{"formula": "trigonal ordered ZrS1.5Te0.5", "sg": "No. 156", "case": "neutral vacancy on the S sublattice (site 1 of 3), 24-atom cell", "xc": "optB88-vdW", "density of states within about 0.4 eV of the Fermi level [states/eV per atom]": 0.384}
{"formula": "trigonal Ge3C", "sg": "No. 156", "case": "neutral interstitial H, 36-atom cell, C-rich", "xc": "PBEsol", "remark": "doubtful: it includes the strain energy of another functional's geometry", "formation energy [eV]": -0.3}
{"formula": "trigonal Nb2C", "sg": "No. 164", "case": "(11-20)-oriented surface, 7.8 Å film", "xc": "PET-MAD-S 1.6 (machine-learned potential)", "surface energy [J/m²]": 3.3}
{"formula": "rhombohedral ZnCdC2O6", "sg": "No. 148", "xc": "mBJ", "mean electron effective mass [electron masses]": 0.81}
{"formula": "GaAlN2", "sg": "P3m1", "xc": "PET-OMat-S (machine-learned potential)", "formation energy [eV per atom]": -1.0}
{"formula": "In4Se3S", "sg": "Cm", "case": "sheet, 2 layers", "xc": "PBE+D3(BJ)", "cleavage energy [J/m²]": 0.3}
{"formula": "tetragonal NaAlGe", "sg": "No. 129", "case": "(100)-oriented surface, 10.4 Å film", "xc": "PBEsol", "remark": "doubtful", "work function [eV]": 3.6}
{"formula": "tetragonal ZrCuSiAs", "sg": "No. 129", "case": "(100)-oriented surface, 3.6 Å film", "xc": "PBE", "work function [eV]": 4.7}
{"formula": "Hf2SiGeO8", "sg": "Immm", "xc": "PBE", "bulk modulus [GPa]": 223}
{"formula": "GeSi5N8", "sg": "I-4", "case": "Al substituting for Si (site 2 of 2), 20% Al", "xc": "HSE06", "calculated widest gap near the Fermi level [eV]": 4.085, "calculated gap between filled and empty levels [eV]": 0.000, "net spin moment of the cell [μB]": 1, "largest spin moment on one atom [μB]": 0.106}
{"formula": "orthorhombic VO2", "sg": "No. 62", "case": "P incorporated on the O sublattice (2-fold site), 1 in 16", "xc": "PBEsol", "lattice constant a [Å]": 5.713, "lattice constant b [Å]": 3.765, "lattice constant c [Å]": 8.325, "mean distance from the doped site to its 2 nearest neighbours [Å]": 2.218, "change in volume per atom [%]": -3.991}
{"formula": "trigonal Pb3STe2", "sg": "No. 164", "case": "(10-10)-oriented surface, 15.6 Å film", "xc": "HSE03", "electron affinity [eV]": 4.0}